| Compound | Space group | Case | Functional | Remark | Result |
|---|---|---|---|---|---|
| OH-terminated α-cristobalite SiO2(101) with 4.9 single Si-OH groups per nm² | - | band of the Si-O stretch of OH bonded to Hf and Si (one mode per cell) at the reacting site before the step O-HfCl3* + H2Se → O-HfCl2(SeH)* + HCl (earlier: HfCl4 binds at O-H and loses Cl as HCl), simulation cell of 1.6 nm² | PBEsol | - | average length of the stretching bonds 1.685 Å |
| *NH3 + *Br → *NH2 + *HBr on the mixed Hf/N-terminated HfN(100) surface | - | - | harmonic transition-state theory on r2SCAN+rVV10//rev-vdW-DF2 | the same calculation in rev-vdW-DF2 missed its lab check on barriers; freeing the products takes more than this barrier; only an estimate, as no saddle converged; a reactant or product has no intact minimum | common logarithm of the rate constant of the forward reaction in s⁻¹ per site, at 200 °C and unit coverages -10.9; common logarithm of the rate constant of the forward reaction in s⁻¹ per site, at 300 °C and unit coverages -7.0; common logarithm of the rate constant of the forward reaction in s⁻¹ per site, at 400 °C and unit coverages -4.2 |
| gaseous C2F5Cl | - | name: chloropentafluoroethane | binary-encounter-Bethe (BEB) theory on G0W0 levels//ωB97X-D3(BJ) | not checked against measurements | electron energy E_max at peak ionization cross section 107 eV |
| 6-layer WSe2 in AbA BcB AbA CaC AbA BcB stacking | - | stacking listed bottom to top, anions in uppercase | LDA | not checked against measurements | interlayer spacing between layers 1 and 2 from the bottom (nearest atomic planes) 3.076 Å; interlayer spacing between layers 2 and 3 from the bottom (nearest atomic planes) 3.085 Å; interlayer spacing between layers 3 and 4 from the bottom (nearest atomic planes) 3.089 Å; interlayer spacing between layers 4 and 5 from the bottom (nearest atomic planes) 3.087 Å; interlayer spacing between layers 5 and 6 from the bottom (nearest atomic planes) 3.077 Å |
| orthorhombic Sb2Se3 | Pnma | Bi on Se's site, on the 4c site with 3 Sb neighbours at a mean 2.87 Å | HSE06 | not checked against measurements | lowest stable charge state -1 e |
| vacant O site in amorphous In–Ga oxide (In:Ga = 2:1) | - | 29 sampled electron trap sites, EF at the CBM | r2SCAN | a learned potential made the glass; not checked against measurements | share of sites most stable in charge state +2 97 %; share of sites most stable in charge state 0 3 % |
| Cl absorbed interstitially beneath the Ni-terminated (100) surface of δ-phase Ni2Si | - | axis convention b < a < c, θ(Cl) = 1.9 nm⁻², preferred site between 2.15 and 4.3 Å deep | RPBE on rescaled rev-vdW-DF2 geometries | the same calculation in rev-vdW-DF2 missed its lab check on pure metals; a whole plane shifted sideways, so it may depend on the slab's size; metastable, as a structure with a displaced host atom lies over 1 eV lower | ΔE vs. Cl(ads) 7.36 eV |
| alpha-aluminium oxide | No. 167 | nearest-neighbor C_O–Cu_i pair, charge +1, spin 1, about C1 symmetry, nucleus: Cu with 1 C at 1.89 Å, 5 O at 1.98 to 2.11 Å and 2 Al at 2.21 to 2.27 Å, part of the defect, 1.89 Å from the atom with the most spin | DD-PBE0 on HSE06 geometries | transition-metal guests' couplings missed their lab check; the orbital term is left out, and may be large | ⁶³Cu anisotropic hyperfine constant b (A∥ = a + 2b) 119 MHz |
| monoclinic zirconium oxide | - | nearest-neighbor Ga_Zr–Ta_Zr pair, charge -1, spin 1/2, about C1 symmetry, nucleus: Zr with 7 O at 2.06 to 2.33 Å, 3.27 Å from the atom with the most spin | DD-PBE0 on HSE06 geometries | not checked against measurements | e²qQ/h (⁹¹Zr) 20.4 MHz |
| 4H-SiC | P63mc | F on C's site next to Sc on Si's site, in its lowest form at each charge | DD-r2SCAN | not checked against measurements | algebraically smallest eigenvalue of Pij, the elastic dipole tensor, in the 0 charge state (positive if the crystal expands) 3.0 eV; second-largest principal component of the elastic dipole tensor for charge state 0 (positive if the defect expands the lattice) 13.4 eV; maximum eigenvalue of the elastic dipole tensor Pij for q = 0 (positive = expansive) 38.6 eV |
| initially bare cubic TaN(100), then modified (added F: 7.8 per nm²) | - | recoil ejection of F from the surface, F knocked outward at 0° to the surface normal, no atom higher, 1 F-Ta bond to the substrate, 0.77 nm² supercell at 0 K | r2SCAN molecular dynamics | not checked against measurements; r2SCAN probably overstates the slab's magnetism | estimated residual outward kinetic energy of F after escape, for a recoil energy of 6.18 eV 0.16 eV; estimated residual outward kinetic energy of F after escape, for a recoil energy of 8.732 eV 2.71 eV |
| HCN* → CN* + H* on Si-terminated Mo3Si(110) with 17.7 Si/nm² preadsorbed | - | A = 1.35 nm² | r2SCAN+rVV10//rev-vdW-DF2 | not checked against measurements; the surface itself rearranges; the layer rearranges into a lower form than its reference; the search may have missed a lower arrangement of the layer | surface reaction energy ΔE, each adsorbate in its own cell 0.66 eV |
| ruthenium on the nitrogen site in freestanding monolayer h-BN | - | - | dielectric-dependent range-separated hybrid r2SCAN | such values missed their lab check | (+/0) defect level above the top of the valence band 2.10 eV; ε(+1/0) vs. vacuum -5.75 eV; (0/-) defect level above the top of the valence band 5.16 eV; ε(0/-1) vs. vacuum -2.69 eV |
| β-Si3N4(0001) functionalized with NH2 at 6.0/nm² and NH at 6.0/nm² | - | band of the antisymmetric N-C stretch of CH3 bonded to N (one mode per cell) at the reacting site after the step N-H* + Mo(NtBu)2(NMe2)2 → N-Mo(NtBu)2(NMe2)* + HNMe2, simulation cell of 1.5 nm² | rev-vdW-DF2 | the product may have lower forms | average length of the stretching bonds 1.454 Å |
| amorphous In-Zn oxide (In:Zn = 1:2) | - | In atom (bonded to 6 O; to 5 O without the defect; 3.42 Å from the defect) at an O vacancy (charge +2; the missing O was bonded to 1 In and 3 Zn; nearest metals Zn at 2.3 Å, In at 2.4 Å, Zn at 2.8 Å, Zn at 2.9 Å and Zn at 3.0 Å) | r2SCAN | not checked against measurements; a learned potential made the glass; without the cell's charged background, about 0.2 eV higher per unit of positive charge; with the core hole its sign may differ | In 1s binding energy shift in the initial-state approximation, relative to the In mean in the pristine film -0.08 eV; initial-state ΔBE(In 1s) vs. the same atom without the defect -0.01 eV |
| F-terminated Si0.5Ge0.5(100)-(2×1) surface with one F per dimer atom | - | etch step H(g) → H (on its neighbour Si), with the surface's Ge-Si parted (the first reaction of H• near the Ge-Si back bond of (*Si)2GeF2; once the site has reacted with 1 F2), near the site: one Si atom starts bonded to Si at 2.35, Ge at 2.39, Ge at 2.39, Ge at 2.40 Å, 1.22 nm² cell | HSE06-D3(BJ)//r2SCAN+rVV10 | not checked against measurements; one random arrangement of the alloy | reaction energy with the separated reactants as the zero of energy -0.90 eV |
| AlN(10-10), otherwise clean | - | reaction OH* → O* + H* (decomposition of an adsorbed fragment; the group's H moves to a surface N atom that is three or more bonds from its site, and its O atom bonds to a surface Al atom that is two bonds from its site) at two bonded surface atoms (Al-OH and N-H), simulation cell of area 1.23 nm² | r2SCAN+rVV10 | its k-points omit Γ, so the gap may be too wide | ε_HOMO of the starting slab relative to the vacuum level -6.06 eV; vacuum-aligned lowest empty level of the slab before the surface reaction -2.61 eV |
| clean hexagonal La2O3(0001) surface | - | reaction La* + SiF4(g) → [1 Si in La's place, with 1 F adsorbed]* + LaF3(g) at a top La atom (originally bonded to 6 O), cell area 1.20 nm² | ωB97M-V//r2SCAN+rVV10 | not checked against measurements | energy change of the conversion reaction 0.79 eV |
| (001)Si/SiO2 structure at 1.5% equibiaxial compressive strain | - | Si atom (bonded to 4 O at 1.59 to 1.64 Å; 4.6 Å from the defect's centre; 5.4 Å into the amorphous SiO2 from the other interface) at interstitial H (charge +1; 4.8 Å into the amorphous SiO2 from the interface) in a stack | r2SCAN ΔSCF on HSE06 geometries | atoms' shifts narrowly missed their lab check; one small model of the interface; the frozen core made Si's shifts 12% too large in test molecules | XPS binding-energy shift of Si 2p from the same atom's defect-free value 0.70 eV |
| [ReO3(C3H3O4)(H2O)2](aq) | - | octahedral, singlet, ligand bound by 1 carboxyl O, protonated at carboxyl O; ligand, in any protonation state: malonate | ωB97M-V/SMD//B3LYP-D4 with 12 explicit outer waters | a species may have a lower form | total IAO charge on the outer water molecules 0.13 e |
| short-circuited W(110)/Hf0.5Zr0.5O2(001)/W(110) capacitor with a polar Pca2_1 film | - | 8 cation planes thick, ordered alloy, bcc W strained to fit the film, abrupt single-domain model, polarization counted from cubic fluorite, with V in place of all the outermost cations and 1/2 O added for each outermost cation at its top interface | RPBE on r2SCAN+rVV10 geometries | not checked against measurements; sensitive to spin | shift in the average of the top and bottom electron barriers on switching the polarization from down to up 0.03 eV |
| substitutional S on Al sites at the RuAl(110)/O-terminated α-quartz SiO2(0001) coincidence interface | - | area per solute 1.26 nm², supercell with 10:6 surface cells, rotation angle 0°, in-plane strains in SiO2 of 1.1% and -1% | PBEsol | not checked against measurements; an idealized interface, with no sites tried inside the SiO2; the partner has distorted; the interface was relaxed in a higher electronic state; the solute relaxes over 1 Å off that site | segregation energy at the most stable site, relative to a substitutional site in bulk RuAl (negative = favorable segregation) -1.06 eV |
| Ga2O3 with an amorphous structure | - | O atom (bonded to 3 Ga at 1.90 to 1.92 Å), defect-free, melt-quenched sample 5 | r2SCAN with semicore states | such values missed their lab check; a learned potential made the glass | ¹⁷O quadrupolar coupling constant C_Q 5.13 MHz |
| the reaction C2H4* → CH2CH* + H* on Si/Ti-terminated Ti5Si3(0001) | - | - | RPBE//rev-vdW-DF2 | the program warned about an electronic state | activation energy from the adsorbed reactant 0.89 eV; ETS relative to the gas-phase reactant -0.17 eV |
| amorphous In-Ga oxide (In:Ga = 1:1) | - | O atom (neighbours Ga at 1.82 Å (which has 4 O), Ga at 1.84 Å (4 O), In at 2.24 Å (6 O); 1.98 Å from the defect) at an O vacancy (charge +2; the missing O was bonded to 1 In and 2 Ga; nearest metals Ga at 2.2 Å, Ga at 2.3 Å, In at 2.5 Å, Ga at 2.8 Å and Ga at 3.6 Å), 1 eV broadening, energy scale calibrated to ZnO's measured peak | r2SCAN with half a core hole | not checked against measurements; a learned potential made the glass | σ_peak (O K-edge absorption, 1st of 2 peaks) 1.63 Mb; O K-edge XANES peak height (absolute cross section, 2nd of 2 peaks) 0.48 Mb |
| one adsorbed Zr atom on an Rh(110) substrate | - | - | transition-state theory on PBEsol | the same calculation in r2SCAN+rVV10 missed its lab check on barriers; the adatom is metastable, as it's lower once it enters or rearranges the surface; the prefactor is assumed, and may be tenfold off | exchange rate per path with a surface atom at 25 °C 29000 s⁻¹; exchange rate per path with a surface atom at 100 °C 1e+06 s⁻¹; exchange rate per path with a surface atom at 250 °C 5.8e+07 s⁻¹; exchange rate per path with a surface atom at 400 °C 5.5e+08 s⁻¹ |
| Hf-O bond breaking in the cluster Hf(OH)3-OAl(OH)2(H2O), modelling doped or mixed HfO2, by HF2⁻ in aqueous solution | - | 3 extra explicit H2O, [etchant] = 1 M, incoming ligand coordinates to the metal first | ωB97M-V/SMD//B3LYP-D4 | this method missed its lab check; the metal has fewer neighbors than in many solids, so may react far more easily than its film; the metal may hold too few waters; ωB97M-V's barriers on metals are below measured ones; forms with a further bridge, which can be much lower, were left out | activation free energy at 25 °C (largest rise from the reactants or any earlier minimum) 40.8 kJ mol⁻¹; base-10 logarithm of the per-bond Eyring rate in s⁻¹ at 25 °C and an etchant concentration of 1 mol L⁻¹ 5.6 |
| alpha-AlF3 | R-3c | interstitial Au | G₀W₀@r2SCAN + r2SCAN relaxation energies | a lower state may be missing; spin-orbit coupling matters here, and is left out; less sure for a partly filled d or f shell; a charge may not be stable; the host's gap may be too narrow; not converged with the cell's size; not checked against measurements | (+/0) defect level above the top of the valence band 9.08 eV |
| dissociation of adsorbed SiH3Cl into adsorbed SiH2Cl and adsorbed H on the Si-terminated (011) surface of IrSi (b < a < c setting) precovered with 19.1 Ir per nm² | - | A = 1.57 nm² | harmonic transition-state theory on r2SCAN+rVV10//rev-vdW-DF2 | the same calculation in rev-vdW-DF2 missed its lab check on clean surfaces' barriers; the saddle is mainly another motion than the bond's breaking | log10 of the fraction of gas-phase collisions with the surface that lead to reaction at 300 °C 0.0 |
| cubic tantalum metal | No. 229 | under uniaxial tension along [111], all other stress components relaxed | PBEsol | past the first instability in r2SCAN | Cauchy stress at 20% tensile strain 22.4 GPa |
| a-In–Ga–Zn–O with cation ratio In:Ga:Zn = 2:3:1 | - | O atom (bonded to 2 Ga and 1 Zn; to 2 Ga and 2 Zn without the defect; 2.23 Å from the defect) at an O vacancy (charge +2; the missing O was bonded to 1 In and 2 Ga; nearest metals Ga at 2.4 Å, In at 2.5 Å, Ga at 3.4 Å, In at 3.4 Å and Ga at 3.4 Å) | HSE06 on r2SCAN geometries | such values missed their lab check; a learned potential made the glass; includes a lasting rearrangement of the glass; the sign means little, as η is near 1 | ¹⁷O quadrupolar coupling constant C_Q 4.99 MHz |
| In-Ga-O in the amorphous phase (In:Ga at. ratio 1:5) | - | Ga atom (bonded to 4 O; to 5 O without the defect; 2.22 Å from the defect) at an O vacancy holding one H (charge +1; as H on metal; the missing O was bonded to 3 Ga; nearest metals Ga at 1.9 Å, Ga at 2.2 Å, Ga at 2.5 Å, Ga at 3.4 Å and Ga at 3.4 Å) | r2SCAN | such values missed their lab check; a learned potential made the glass; includes a lasting rearrangement of the glass | nuclear quadrupole coupling constant C_Q of ⁷¹Ga -22.9 MHz; ηQ 0.12 |